Simulation summary

* Ni3FePd5Co3 (space group P31m): PET-OMat-S (machine-learned potential) volume 13.0 Å³/atom
* CdCaPCl (space group P-6m2): PET-OMat-S+D3(BJ) (machine-learned potential) volume 26.6 Å³/atom
* Pd2LiBi (space group Fm-3m): PBEsol volume 16.8 Å³/atom
* Mg3ZnSn2Si2N8 (space group C2): PBE volume 12.4 Å³/atom
* PtAu (space group P-6m2): MACE-MPA-0 (machine-learned potential) volume 16.8 Å³/atom
* In6P5As (space group Cm): PET-MAD-S 1.6 (machine-learned potential) volume 26.2 Å³/atom
* YTaMo3W (space group R3m): PBE volume 18.5 Å³/atom
* TiSiO4 (space group Cmmm): rigid-ion Morse (force field) volume 9.4 Å³/atom